Simulation summary

We ran r2SCAN meta-GGA on an O atom (bonded to 2 Ga and 2 Zn; 2.43 Å from the defect) at an O vacancy holding one H (charge -1; as H on metal; the missing O was bonded to 2 Ga and 1 Zn; nearest metals Ga at 1.4 Å, Zn at 1.9 Å, Ga at 2.3 Å, Ga at 3.0 Å and Zn at 3.4 Å) in amorphous InGaZnO<sub>4</sub> (a-InGaZnO<sub>4</sub>) (remark: not checked against measurements; a learned potential made the glass; it may ionize in a larger cell; metals trap two of the electrons, and in HSE06 such forms are almost never as stable as charge +1; without the cell's charged background, about 0.2 eV higher per unit of positive charge; with the core hole its sign may differ) and found that its initial-state O 1s binding-energy shift (relative to its element's mean in the defect-free film) is 0.42 eV and its initial-state O 1s binding-energy shift (relative to the same atom without the defect) is -0.28 eV. When an In atom (bonded to 5 O at 2.07 to 2.43 Å; 2.5 Å from the defect's centre; 3.1 Å into the amorphous In2O3 from the interface) at an O vacancy (charge +2; 1.3 Å into the amorphous In2O3 from the interface) in a stack of amorphous HfO<sub>2</sub>/amorphous In<sub>2</sub>O<sub>3</sub> heterostructure is calculated with HSE06 ΔSCF (remark: atoms' shifts narrowly missed their lab check; one small model of the interface; includes a wider rearrangement of the stack), the core-level In 3d binding-energy shift (relative to the same atom without the defect) is 0.70 eV. We ran harmonic transition-state theory on optB88-vdW//rev-vdW-DF2 on the elementary step CH<sub>3</sub>C(C)NH* + * → CH<sub>3</sub>CNH* + C* on Pt(111) (remark: the same calculation in rev-vdW-DF2 missed its lab check on barriers) and found that its log10 of the forward rate constant in s⁻¹ (200 °C) is 2.1, its log10 of the forward rate constant in s⁻¹ (300 °C) is 4.0, its log10 of the forward rate constant in s⁻¹ (400 °C) is 5.3 and its log10 of the backward rate constant in s⁻¹ (300 °C, per site at unit coverages) is 2.8. When interstitial Ni in β-Ga2O3 (space group C2/m) (charge +2, 2 unpaired electrons, no free-carrier scattering, 1e20 defects/cm³, averaged over directions) is calculated with PBEsol (partly with r2SCAN force constants) + T-matrix and Boltzmann transport (remark: the same calculation in r2SCAN missed its lab check on dopants that give free carriers; the defect's scattering is probably a little low; leaves out scattering by the defect's spin or reorientation), the lattice thermal conductivity at 300 K (free paths limited by boundaries to 20 nm) is 4.58 W/(m K), the lattice thermal conductivity at 300 K (free paths limited by boundaries to 100 nm) is 6.94 W/(m K) and the lattice thermal conductivity at 300 K (free paths limited by boundaries to 1000 nm) is 10.4 W/(m K). We ran optB88-vdW//rev-vdW-DF2 on the reaction TaHCp2(NH)* → TaHCp2* + NH* on N-terminated ε-TaN(10-11) (remark: the same calculation in rev-vdW-DF2 missed its lab check) and found that its activation barrier from the adsorbed reactant is 0.67 eV. When the gas-phase dissociative ionization e⁻ + Mg(EtCp)(NH2) → Mg(NH2) + EtCp⁺ + 2 e⁻ is calculated with B2GP-PLYP-D3(BJ)//ωB97X-D3(BJ) (remark: not checked against measurements; a ground state's spin is unsure), the thermochemical threshold energy at 0 K is 11.31 eV. When the elementary step SiH<sub>2</sub>I<sub>2</sub>* → SiHI<sub>2</sub>* + H* on TaSi<sub>2</sub>(10-12) (Si termination) with CH<sub>3</sub>O pre-adsorbed at 7.9 per nm² (1.53 nm² cell) is calculated with optB88-vdW//rev-vdW-DF2 (remark: the same calculation in rev-vdW-DF2 missed its lab check on clean surfaces' barriers; the layer has a lower arrangement that the search missed; the surface itself rearranges; counts from the reactant's rearranged layer; the top may be too high, as its layer is in a higher form than the reactant's; the search may have missed a lower arrangement of the layer; may include a further rebuilding of the surface), the energy of the transition state relative to the gas-phase reactant is 0.95 eV. We ran GGA-PBEsol on the band of the umbrella of CH3 bonded to C (2 modes per cell) at the reacting site after the step ZnEt2 → ZnEt* + Et* on bare Ru(0001) (1.0 nm² cell) (remark: such values missed their lab check in r2SCAN+rVV10; the product may have lower forms) and found that its harmonic wavenumber (intensity-weighted mean) is 1334 cm-1. When the activated complex of the gas-phase reaction in which Si<sub>2</sub>H<sub>6</sub> silylates CoCl<sub>2</sub> to yield Co(SiH<sub>3</sub>)Cl and SiH<sub>3</sub>Cl (quartet path) is calculated with ωB97X-D3(BJ), the Co-Cl distance (breaking bond) is 2.35 Å, the Co-Cl Mayer bond order (breaking bond) is 0.52, the Si-Si distance (breaking bond) is 2.66 Å, the Si-Si Mayer bond order (breaking bond) is 0.45, the Co-Si distance (forming bond) is 2.48 Å and the Co-Si Mayer bond order (forming bond) is 0.58. When an O atom (neighbours Zn at 1.92 Å (which has 4 O), Zn at 1.93 Å (4 O), Zn at 2.02 Å (3 O), Zn at 2.06 Å (5 O); 3.53 Å from the defect) at an O vacancy (charge 0; the missing O was bonded to 1 Ga and 3 Zn; nearest metals Zn at 1.7 Å, Zn at 1.8 Å, Zn at 1.9 Å, Ga at 3.0 Å and Zn at 3.2 Å) in amorphous gallium zinc oxide with an atomic Ga:Zn ratio of 1:2 is calculated with r2SCAN meta-GGA (remark: such values missed their lab check; a learned potential made the glass; includes a lasting rearrangement of the glass), the quadrupole coupling C_Q of ¹⁷O is -1.77 MHz and the field-gradient asymmetry η is 0.66. When the reaction MoHCp(CO)3* → MoH(CO)3* + (Cp)* on Mo(110) precovered with 11.4 O per nm² (1.75 nm² cell) is calculated with rev-vdW-DF2 (remark: this method missed its lab check on clean surfaces' barriers; the layer has a lower arrangement that the search missed; the barrier may be far too high, as the path may not begin at the reactant's lowest pose; the layer rearranges into a higher form than its reference, and a lower one may exist; DFT didn't follow the whole path), the energy of the transition state relative to the gas-phase reactant is 1.31 eV. We ran r2SCAN on r2SCAN+rVV10 geometries on an F atom (bonded to Xe) of intact adsorbed XeF2 on hydroxylated (-111) face of monoclinic-phase ZrO<sub>2</sub> bearing 4.5 bridging OH groups per square nanometer (coverage 0.75 per nm²) (remark: at best metastable, as a reacted form is lower; less sure, as electrons probably drifted into a level that the hole pulls down) and found that its Bader charge of F (with the core hole, counting its charge) is 0.03 e and its adsorbate's gain of Bader electrons with the core hole (which overstates the charge transfer) is 0.49. We ran r2SCAN+rVV10 on monolayer CuLaP<sub>2</sub>Se<sub>6</sub> in the CuInP<sub>2</sub>S<sub>6</sub> structure (lowest form kept from a search in a 2×1 cell, on the polar form's lattice, space group P21) (remark: not checked against measurements; only roughly relaxed, and may have returned to the polar or another known form) and found that its energy relative to the polar form is -193.00 meV per 10-atom cell, its magnitude of the electrostatic potential step across it is 0.00 V and its thickness between its outer atomic planes is 4.83 Å. We ran r2SCAN+rVV10 on the reaction SiH2Cl2(g) → SiH2Cl* + Cl* (dissociative adsorption) at two neighbouring rebonded atoms at a step's foot (bare Si and bare Si) on otherwise H-terminated Si(001)-(2×1) with rebonded SB steps (4.73 nm² cell) and found that its zero-point correction to the activation barrier (from the adsorbed state) is -0.02 eV, its zero-point correction to the transition-state energy (relative to the separated reactants) is -0.01 eV, its zero-point correction to the adsorption energy before reaction is 0.01 eV and its zero-point correction to the reaction energy (from the separated reactants to the product) is 0.02 eV. We ran r2SCAN meta-GGA on a free-standing 1.22 nm thick (100) film of PtAl (space group P213) (10 atomic layers, both faces Al/Pt-terminated and cut 0.92 Å above the next Al/Pt layer, with 4.2 Cl atoms/nm² adsorbed in an ordered layer on the top face, 300 K, current along the more conductive in-plane <100> axis) (remark: not checked against measurements) and found that its ballistic conductance per width is 4.20 G₀/nm, its ballistic conductance per cross-sectional area is 0.267 ×10¹⁵ S/m², its ratio to the bulk's ballistic conductance per area is 1.32, its ratio to the bulk's conductivity (at the same constant relaxation time) is 1.07 and its ratio to the clean film's ballistic conductance (along the same crystal direction) is 0.840. We ran rev-vdW-DF2 on the band of the Si-O stretch of OH bonded to Hf and Si (one mode per cell) at the reacting site after the step O-HfCl2(OH)* + H2O → O-HfCl(OH)2* + HCl (earlier: HfCl4 binds at O-H and loses Cl as HCl, then H2O replaces the grafted group's Cl with OH, releasing HCl) on low-cristobalite SiO<sub>2</sub>(101) (single-silanol coverage: 4.9 nm⁻²) (1.6 nm² cell) (remark: such values missed their lab check in r2SCAN+rVV10; the product may have lower forms) and found that its harmonic wavenumber is 811 cm-1.